DFT results

When the gas-phase dissociative electron attachment e⁻ + SiEt(OMe)2 → SiEt(OMe) + OCH3⁻ is calculated with PBE0-D3(BJ)//ωB97X-D3(BJ) (remark: not checked against measurements), the thermochemical threshold energy at 0 K is 1.94 eV.

We ran ωB97M-V//ωB97X-D3(BJ) on the AlH2(NH3) + H⁺ + 2e⁻ channel in the electron ionization of gas-phase AlH3(NH3) (remark: not checked against measurements) and found that its thermochemical threshold energy at 0 K is 17.28 eV.

When the gas-phase dissociative ionization e⁻ + SbH2(NCO) → SbH2 + NCO⁺ + 2 e⁻ is calculated with B2GP-PLYP-D3(BJ)//ωB97X-D3(BJ) (remark: not checked against measurements), the thermochemical threshold energy at 0 K is 15.00 eV.

When the gas-phase dissociative ionization e⁻ + TaCl4(dmp) → TaCl3(dmp) + Cl⁺ + 2 e⁻ (dmp: 3-dimethylaminopropyl) is calculated with PBE0-D3(BJ)//ωB97X-D3(BJ) (remark: not checked against measurements), the thermochemical threshold energy at 0 K is 16.77 eV.

When the gas-phase dissociative ionization e⁻ + SnMe3(NCO) → SnMe3 + NCO⁺ + 2 e⁻ is calculated with r2SCAN-D4//ωB97X-D3(BJ) (remark: not checked against measurements), the thermochemical threshold energy at 0 K is 15.76 eV.

When the gas-phase dissociative ionization e⁻ + BMe3(NH3) → BMe3 + NH3⁺ + 2 e⁻ is calculated with ωB97M-V//ωB97X-D3(BJ) (remark: not checked against measurements), the thermochemical threshold energy at 0 K is 10.63 eV.

When the dissociative attachment process e + Hf(GeH3)Cl3 → Cl⁻ + Hf(GeH3)Cl2 in the gas phase is calculated with ωB97M-V//ωB97X-D3(BJ) (remark: not checked against measurements), the thermochemical threshold energy at 0 K is 1.83 eV.

When the dissociative attachment process e + IrHCl2 → Cl⁻ + IrHCl in the gas phase is calculated with r2SCAN-D4//ωB97X-D3(BJ) (remark: not checked against measurements), the thermochemical threshold energy at 0 K is 0.55 eV.

When the gas-phase dissociative ionization e⁻ + Ga(acac)3 → Ga(acac)2⁺ + acac + 2 e⁻ (acac: acetylacetonato) is calculated with ωB97M-V//ωB97X-D3(BJ) (remark: not checked against measurements), the thermochemical threshold energy at 0 K is 8.74 eV.

When the gas-phase dissociative ionization e⁻ + ZnF(acac) → Zn(acac) + F⁺ + 2 e⁻ (acac: acetylacetonato) is calculated with B2GP-PLYP-D3(BJ)//ωB97X-D3(BJ) (remark: not checked against measurements), the thermochemical threshold energy at 0 K is 22.66 eV.

When the dissociative (e,2e) reaction of gas-phase SiH2(NSi2H6) leading to neutral SiH2 and structurally rearranged NSi2H6⁺ is calculated with r2SCAN-D4//ωB97X-D3(BJ) (remark: not checked against measurements), the thermochemical threshold energy at 0 K is 9.85 eV.

We ran ωB97M-V//ωB97X-D3(BJ) on the gas-phase dissociative ionization e⁻ + BCl(NEtMe) → B(NEtMe)⁺ + Cl + 2 e⁻ (remark: not checked against measurements) and found that its thermochemical threshold energy at 0 K is 11.76 eV.